Calculations on Pd4Pt7Sb (space group C2/m) with r2SCAN yield a cell volume per atom of 16 Å³ per atom.
With r²SCAN+rVV10, we obtain for monoclinic NpH3F9 (space group Cc, monoclinic) a width of the fully spin-polarized energy window below the VBM of 1.24 eV and an onset of opposite-spin states above the bottom of the conduction band of 0.08 eV.
Calculations on rhombohedral SrIrZnSn (space group R3m, rhombohedral) with r2SCAN yield an ε′(633 nm) of -8.6 and a dielectric loss factor ε″ at 633 nm wavelength of 11.
Calculations on tetragonal Ti4Bi2N (space group I4/mmm, tetragonal) with r2SCAN yield a ρλ product along the least favorable axis of 117 ×10⁻¹⁶ Ω m².
Calculations on tetragonal CoFePaO6 (space group P42nm, tetragonal) with r²SCAN with spin–orbit coupling yield a total spin magnetisation (μ₀M_spin) of 0.68 T.
Calculations on cubic LaCrF6 (space group Fm-3m, cubic) with r²SCAN+U yield a calculated minimum direct energy gap of 4.20 eV.
Calculations on rhombohedral Sc3Fe7Al2 (space group R-3m, rhombohedral) with r2SCAN yield an average Bader volume of Sc of 11.4 Å^3, an average Bader volume of Fe of 17.1 Å^3 and an average Bader volume of Al of 10.9 Å^3.
With HSE06, we obtain for CsK2AgS2 (space group Pnnm) a calculated minimum direct energy gap of 3.67 eV and a calculated E_gap with SO coupling of 3.34 eV.
With r²SCAN shifted to the HSE06 gap, we obtain for monoclinic Mg5P8 (space group C2/m, monoclinic) a refractive index in the long-wavelength limit of 3.20, a clamped-ion dielectric permittivity ε(∞) of 10.3, an index of refraction n for 589 nm light of 3.75, an optical birefringence (λ → ∞) of 0.230, a birefringence Δn at 589 nm of 0.306 and a direct optical absorption onset E_onset at 1 μm⁻¹ of 2.13 eV.
Calculations on KLiPuCl6 (space group P-31c) with r²SCAN+U yield a cell volume per atom of 30 Å³ per atom.
Calculations on monoclinic Th(C2O4)2·2H2O (space group C2/c, monoclinic) with r²SCAN+rVV10 yield a second-order elastic constant C44 of 61.6 GPa, a second-order elastic constant C55 of 12.9 GPa, a second-order elastic constant C66 of 13.9 GPa, a second-order elastic constant C15 of 1.7 GPa, a second-order elastic constant C25 of 2.6 GPa and a second-order elastic constant C35 of 5.6 GPa.
With r2SCAN, we obtain for Ti2Pd2InSb (space group I-42d) a main component Vzz of the EFG tensor at Ti of -1.50 ×10²¹ V/m², a ηQ(Ti) of 0.91, a magnitude of CQ(Ti) of 8.98 MHz, a position of the highest-frequency peak in the titanium NQR spectrum of 1.75 MHz, a main component Vzz of the EFG tensor at In of -0.79 ×10²¹ V/m² and a ηQ(In) of 0.00.
Calculations on K2Mg2Se2S (space group C2/m) with r²SCAN+rVV10 yield a formation energy of -1.5 eV/atom.
Calculations on Cs2(HTe)(SeH) (space group Pm) with r²SCAN+rVV10 yield a CBM effective mass of 0.74 m0.
Calculations on rhombohedral K4Pu3TiSe8 (space group R-3m, rhombohedral) with r²SCAN+rVV10 yield a magnetic moment on the plutonium atom of 4.83 μ_B and a magnetic moment on the titanium atom of 0.92 μ_B.
With r2SCAN, we obtain for monoclinic MnV2Se4 (space group C2/m, monoclinic) a shear modulus G of 38.8 GPa, a Young's modulus E of 97.1 GPa, a Poisson's ratio (μ) of 0.25, a mass density of 5.57 g/cc, a bulk modulus −V(∂P/∂V) of 64.7 GPa and an A^U of 0.31.
Calculations on monoclinic Ag2Al2TeSe3 (space group C2, monoclinic) with r²SCAN+rVV10 yield an Ag 4d orbital occupancy per atom of 9.9, a barycentre of the filled part of the Ag 4d band referenced to the valence band edge Ev of -3.17 eV, an Al 3p orbital occupancy per atom of 1.7, a Te 5s orbital occupancy per atom of 1.7, a barycentre of the filled part of the Te 5s band referenced to the valence band edge Ev of -11.02 eV and a Te 5p orbital occupancy per atom of 4.6.
With r²SCAN+U, we obtain for monoclinic Tl3FeF6 (space group P21/c, monoclinic) a main component Vzz of the EFG tensor at Fe of 0.89 ×10²¹ V/m² and a ηQ(Fe) of 0.65.
With r²SCAN+rVV10, we obtain for triclinic C15H17Cl2NO2 (space group P-1, triclinic) a C 2p orbital occupancy per atom of 2.7, a barycentre of the filled part of the C 2p band referenced to the valence band edge Ev of -5.37 eV, a H 1s orbital occupancy per atom of 0.7, a barycentre of the filled part of the H 1s band referenced to the valence band edge Ev of -5.57 eV, an O 2p orbital occupancy per atom of 4.4 and a barycentre of the filled part of the O 2p band referenced to the valence band edge Ev of -4.56 eV.
Calculations on monoclinic CuAu3ZnGa (space group P21/m, monoclinic) with r2SCAN yield a volume-specific absorption cross-section σ_abs/V of a small sphere in H₂O (400–700 nm) of 16 μm²/μm³ and a volume-specific absorption cross-section σ_abs/V of a small sphere in H₂O (700–1350 nm) of 2.6 μm²/μm³.
Calculations on monoclinic Li3ZnGa (space group P21/m, monoclinic) with r2SCAN yield a wavelength of the dip in reflectivity of 600 nm and a reflectivity at the bottom of the spectral dip of 41 %.
With r2SCAN, we obtain for YMgIn (space group P63/mmc) an imaginary part of the interband dielectric function at 0.5 eV of 27, an imaginary part of the interband dielectric function at 0.75 eV of 19, an imaginary part of the interband dielectric function at 1 eV of 18, an imaginary part of the interband dielectric function at 1.25 eV of 29, an imaginary part of the interband dielectric function at 1.5 eV of 30 and an imaginary part of the interband dielectric function at 2 eV of 29.
With r2SCAN, we obtain for hexagonal Na3Ba2B6O12F (space group P63/m, hexagonal) a ΔE(VB1–VB2) of 0.00 eV.
With r2SCAN, we obtain for tetragonal ScFeCo2C (space group P4/mmm, tetragonal) a CIE 1976 lightness of 76, an a* (CIELAB colour) of 0.00, a b* of 2 and a C* value in CIELAB color space of 2.
Calculations on LaMgIn5 (space group P4/mmm) with r2SCAN yield a second-order elastic constant C11 of 76.5 GPa, a second-order elastic constant C12 of 20.2 GPa, a second-order elastic constant C13 of 39.2 GPa, a second-order elastic constant C33 of 79.8 GPa, a second-order elastic constant C44 of 31.0 GPa and a second-order elastic constant C66 of 16.8 GPa.
Calculations on orthorhombic SrYCuSi3 (space group Fmmm, orthorhombic) with r2SCAN yield an imaginary part of the interband dielectric function at 0.5 eV of 14, an imaginary part of the interband dielectric function at 0.75 eV of 12, an imaginary part of the interband dielectric function at 1 eV of 17, an imaginary part of the interband dielectric function at 1.25 eV of 10, an imaginary part of the interband dielectric function at 1.5 eV of 15 and an imaginary part of the interband dielectric function at 2 eV of 15.
With r²SCAN+rVV10 shifted to the HSE06 gap, we obtain for triclinic C12H22Co5O14 (space group P-1, triclinic) a refractive index in the long-wavelength limit of 1.62, a clamped-ion dielectric permittivity ε(∞) of 2.62, an index of refraction n for 589 nm light of 1.63, an optical birefringence (λ → ∞) of 0.105, a birefringence Δn at 589 nm of 0.110 and an Abbe number of 56.
With r2SCAN, we obtain for NiRhZnGa (space group Pmmm) an avg. Bader charge (Ni) of -0.20 e, an avg. Bader charge (Rh) of -0.68 e, an avg. Bader charge (Zn) of 0.39 e and an avg. Bader charge (Ga) of 0.48 e.
Calculations on rhombohedral CdZnSeS (space group R3m, rhombohedral) with r2SCAN yield a ΔE(VB1–VB2) of 0.00 eV.
Calculations on monoclinic Pb2OsO5(OH) (space group Cm, monoclinic) with r2SCAN yield an electron density-of-states effective mass of 3.4 m0, a NC (300 K) of 1.6e+20 cm^-3, an energy of the next same-spin conduction band above the lowest conduction band of 0.19 eV, a hole effective mass mp* of 2.1 m0, a mdh* of 6.7 m0 and a 300 K effective density of valence-band states NV of 4.3e+20 cm^-3.
Calculations on CaAuInGa (space group Cmc21) with r2SCAN yield a density of states at the Fermi energy of 0.26 per eV per atom.
Calculations on tetragonal Ti2TaGe (space group P4/mmm, tetragonal) with r2SCAN yield a bare intraband plasma frequency ħω_p of 3.79 eV, an unscreened plasma energy (minimum over polarisation directions) of 3.49 eV, a lowest plasmon frequency of 19.35 eV, a solar absorptance of an opaque sample of 44 %, a light transmittance τv of a 10 nm layer of 21 % and a width of the hyperbolic region of 0.00 eV.